Calculated properties

Compound  Space group  Case  Theory  Lattice constant a [Å]  Mass density [g/cc]  ⟨d$_{NN}$⟩ [Å]  d$_{min}$(W–first shell) [Å]  Longest W bond length in the first coordination shell [Å]  Mean lateral strain ε$_{lat}$ [%]
cubic Ni$_{7}$W  Fm-3m, no. 225  +2.4% [111] uniaxial strain  PBEsol  7.089  11.10  2.482  2.482  2.531  -0.542